Calculated properties

Within HSE06, interstitial Ag in YAG (Y3Al5O12) (space group Ia-3d) (remark: a lower state may be missing; the guest may have taken a host atom's site; less sure for a partly filled d or f shell; the host's gap may be too narrow; this method missed its lab check) is found to have a (+/-) transition level above the valence band of 5.55 eV and a (+/-) transition level below the conduction band of 0.73 eV.
Mn_Ga-F_i in gallium nitride (in its lowest form at each charge) was studied in DD-r2SCAN (remark: not checked against measurements), where its (0/-) acceptor level above the valence band equals 1.30 eV, its dε(0/-1)/dP, referenced to the VBM equals 13 meV/GPa and its d[EC − ε(0/-1)]/dP equals 25 meV/GPa.
Within HSE06, an adatom of As on free-standing monolayer 2H-MoS2 (remark: the same atoms are lower as another defect; such values missed their lab check) is found to have a (+/0) donor level above the valence band of 0.81 eV, a (+/0) donor level below the conduction band of 1.42 eV and a vacuum-aligned ε(+1/0) of -5.57 eV.
Cr_In in indium phosphide (net spin 3 μB at charge 0 and 4 μB at charge -1) was studied in DD-r2SCAN, where its (0/-) acceptor level above the valence band equals 0.94 eV and its (0/-) acceptor level below the conduction band equals 0.54 eV. Experimentally, InP (F-43m) has a defect level above the valence band of 0.96 eV (for Cr, acceptor, substitutional, PICTS) and a defect level below the conduction band of 400 meV, or 0.4 eV (for Cr, acceptor).
Within DD-r2SCAN, W_i in monoclinic hafnium oxide (net spin 1 μB at charge +3 and 0 μB at charge +2) is found to have a (3+/2+) triple donor level above the valence band of 3.69 eV and a (3+/2+) triple donor level below the conduction band of 2.89 eV.
Ge on Si's site next to P on Si's site in beta-Si3N4 (space group P63/m) (net spin 1 μB at charge -2 and 0 μB at charge -3) was studied in r2SCAN (remark: it has rearranged away from the named sites; one charge is never the lowest (negative U); the pair isn't bound at some charges; this method missed its lab check), where its (2-/3-) triple acceptor level above the valence band equals 4.05 eV and its (2-/3-) triple acceptor level below the conduction band equals 0.94 eV.
an extra Sn atom in porous organosilicate dielectric (SiCOH) with 2 CH3 : 3 Si (mean over cells' lowest sites) was studied in DD-PBE0 on r2SCAN geometries (remark: not checked against measurements; the glass is a bond-switching model), where its (2+/+) double donor level above the valence band equals 4.21 eV and its (+/0) donor level above the valence band equals 5.74 eV.
Ga_Al-N_O in theta-alumina (space group C2/m) (in its lowest form at each charge) was studied in HSE06 (remark: its two charges lie on unlike sites or axes; not checked against measurements), where its (0/-) acceptor level above the valence band equals 2.61 eV, its dε(0/-1)/dP, referenced to the VBM equals 7 meV/GPa and its d[EC − ε(0/-1)]/dP equals 38 meV/GPa.
Within r2SCAN with HSE06 band edges + a hydrogenic model with r2SCAN's band mass, Bi_Zn in MgZnO2 (space group Pmc2_1) (an ordered alloy) (remark: spin-orbit coupling matters here, and is left out; the host's gap may be too narrow) is found to have a (+/0) donor level above the valence band of 3.78 eV and a (+/0) donor level below the conduction band of 0.08 eV.
Within DD-r2SCAN, Cd_Ga in beta-gallium oxide (in its lowest form at each charge) (remark: not checked against measurements) is found to have a (0/-) acceptor level above the valence band of 1.61 eV, a dε(0/-1)/dP, referenced to the VBM of 4 meV/GPa and a d[EC − ε(0/-1)]/dP of 41 meV/GPa.
Within DD-r2SCAN, a vacancy of Si next to interstitial O in zinc-blende SiGe (space group F-43m) (an ordered alloy, net spin 0 μB at charge 0 and 1 μB at charge -1) (remark: the same atoms are lower as another defect) is found to have a (0/-) acceptor level above the valence band of 0.46 eV and a (0/-) acceptor level below the conduction band of 0.64 eV.
Rh_Ge in argutite (germanium dioxide) (in its lowest form at each charge) was studied in r2SCAN (remark: not checked against measurements), where its (+/0) donor level above the valence band equals 0.25 eV, its dε(+1/0)/dP, referenced to the VBM equals -1 meV/GPa and its d[EC − ε(+1/0)]/dP equals 52 meV/GPa.
Within G0W0 from r2SCAN + r2SCAN+rVV10 relaxation energies, W_i in orthorhombic antimony selenide (space group Pnma) (remark: a lower state may be missing; spin-orbit coupling matters here, and is left out; less sure for a partly filled d or f shell; a charge may not be stable; an unsure finite-size correction; not converged with the cell's size; not checked against measurements) is found to have a (6+/5+) transition level above the valence band of 0.28 eV.
Within HSE06, Ru_Ti in antiferrodistortive strontium titanate (net spin 1 μB at charge -1 and 0 μB at charge -2) (remark: depends on the cell's size; may include a distortion of the host itself) is found to have a (-/2-) double acceptor level above the valence band of 2.74 eV and a (-/2-) double acceptor level below the conduction band of 0.62 eV.
Within DD-r2SCAN, a vacancy of Mg in MgO (space group Fm-3m) (net spin 2 μB at charge 0 and 1 μB at charge -1) is found to have a (0/-) acceptor level above the valence band of 1.90 eV and a (0/-) acceptor level below the conduction band of 6.73 eV.
Co on W's site beside an adatom of H in free-standing monolayer 2H-WSe2 was studied in dielectric-dependent range-separated hybrid r2SCAN (remark: a charge is only barely stable; such values missed their lab check), where its (-/2-) double acceptor level above the valence band equals 2.46 eV, its (-/2-) double acceptor level below the conduction band equals 0.12 eV and its vacuum-aligned ε(-1/-2) equals -3.31 eV.
an extra Ti atom in organosilicate glass (SiCOH) with one methyl group to each Si (mean over cells' lowest sites) was studied in DD-PBE0 on r2SCAN geometries (remark: not checked against measurements; the glass is a bond-switching model; this method may prefer other sites), where its (+/0) donor level above the valence band equals 5.94 eV.
Within HSE06, Sc_Hf in hafnon (hafnium silicate) (remark: less sure for a partly filled d or f shell; a lower state may be missing; the host's gap may be too narrow; not checked against measurements) is found to have a (+/-) transition level above the valence band of 0.56 eV and a (+/-) transition level below the conduction band of 6.68 eV.
Sc_Al-V_Al in aluminum nitride (net spin 3 μB at charge 0 and 2 μB at charge -1) was studied in HISS (remark: the spin is unsure; this method missed its lab check), where its (0/-) acceptor level above the valence band equals 2.23 eV and its (0/-) acceptor level below the conduction band equals 4.39 eV.
Within r2SCAN+rVV10 with HSE06 band edges, Pd_i in rhombohedral bismuth selenide (space group R-3m) (remark: a lower state may be missing; spin-orbit coupling matters here, and is left out; less sure for a partly filled d or f shell; a charge may not be stable; this method missed its lab check) is found to have a (2+/+) double donor level above the valence band of 0.23 eV, a (2+/+) double donor level below the conduction band of 0.58 eV, a (+/0) donor level above the valence band of 0.45 eV and a (+/0) donor level below the conduction band of 0.36 eV.
Within DD-RSH-CAM, H_Se in Zn4SeS3 (space group P-43m) (an ordered alloy) (remark: this method missed its lab check) is found to have a (+/-) transition level above the valence band of 2.75 eV and a (+/-) transition level below the conduction band of 0.96 eV.
Pt_Sn in rutile tin dioxide was studied in G0W0 from r2SCAN + r2SCAN relaxation energies (remark: spin-orbit coupling matters here, and is left out; less sure for a partly filled d or f shell; the host's gap may be too narrow; not converged with the cell's size; not checked against measurements), where its (+/0) donor level above the valence band equals 1.05 eV.
Within HSE06, Au_Pb in orthorhombic lead zirconate (on the 4h site with 8 O neighbours at a mean 2.73 Å) (remark: spin-orbit coupling matters here, and is left out; less sure for a partly filled d or f shell; the host's gap is unsure) is found to have a (3+/+) transition level above the valence band of 0.35 eV, a (3+/+) transition level below the conduction band of 3.58 eV, a (+/-) transition level above the valence band of 1.41 eV, a (+/-) transition level below the conduction band of 2.52 eV, a (-/3-) transition level above the valence band of 2.68 eV and a (-/3-) transition level below the conduction band of 1.25 eV.
Within HSE06, Li on Zn's site next to N on O's site in InGaZnO4 (space group P2/m) (with its cations ordered, on the O site with 2 Ga + 2 Zn neighbours at a mean 2.03 Å, net spin 1 μB at charge +1 and 0 μB at charge 0) (remark: one charge is never the lowest (negative U)) is found to have a (+/0) donor level above the valence band of 1.59 eV and a (+/0) donor level below the conduction band of 1.43 eV.
Ca on Bi's site in rhombohedral Bi2Te3 (space group R-3m) was studied in HSE06 + a hydrogenic model with r2SCAN's band mass (remark: spin-orbit coupling matters here, and is left out; this method missed its lab check), where its (0/-) acceptor level above the valence band equals 0.00 eV and its (0/-) acceptor level below the conduction band equals 0.86 eV.
Cu_La in hexagonal lanthanum oxide (space group P-3m1) (net spin 1 μB at charge -1 and 0 μB at charge -2) was studied in HISS (remark: it has rearranged away from the named sites; this method missed its lab check), where its (-/2-) double acceptor level above the valence band equals 2.99 eV and its (-/2-) double acceptor level below the conduction band equals 2.90 eV.
Within HISS, N_Si-Se_Si in silicon (net spin 0 μB at charge +1 and 1 μB at charge 0) (remark: depends on the cell's size; this method missed its lab check) is found to have a (+/0) donor level above the valence band of 1.36 eV and a (+/0) donor level below the conduction band of 0.07 eV.
Within HISS, Cr_B in cubic boron arsenide (net spin 2 μB at charge +1 and 3 μB at charge 0) (remark: may be a broken-symmetry spin state; this method missed its lab check) is found to have a (+/0) donor level above the valence band of 0.31 eV and a (+/0) donor level below the conduction band of 1.84 eV.
Within HSE06, a vanadium substitutional on Al in GaAl7N8 (space group Cm) (an ordered alloy, on the 4b site with 4 N neighbours at a mean 1.89 Å) (remark: less sure for a partly filled d or f shell; the host's gap may be too narrow; this method missed its lab check) is found to have a (2+/+) double donor level above the valence band of 1.27 eV, a (2+/+) double donor level below the conduction band of 3.96 eV, a (+/0) donor level above the valence band of 2.26 eV, a (+/0) donor level below the conduction band of 2.97 eV, a (0/-) acceptor level above the valence band of 4.62 eV and a (0/-) acceptor level below the conduction band of 0.61 eV.
Within HSE06, Ta_Hf-V_Hf in HZO (space group Pc) (an ordered alloy, in its lowest form at each charge) (remark: not checked against measurements) is found to have a (-/3-) transition level above the valence band of 1.80 eV, a dε(-1/-3)/dP, referenced to the VBM of 15 meV/GPa and a d[EC − ε(-1/-3)]/dP of -4 meV/GPa.
Within r2SCAN, La_Zr-Ta_Zr in m-zirconia (in its lowest form at each charge) (remark: not checked against measurements) is found to have a (0/-) acceptor level above the valence band of 4.00 eV, a dε(0/-1)/dP, referenced to the VBM of 14 meV/GPa and a d[EC − ε(0/-1)]/dP of -13 meV/GPa.
Within DD-RSH-CAM, Pd_Ti in rhombohedral barium titanate (space group R3m) (remark: less sure for a partly filled d or f shell; a lower state may be missing) is found to have a (2-/3-) triple acceptor level above the valence band of 3.97 eV and a (2-/3-) triple acceptor level below the conduction band of 1.22 eV.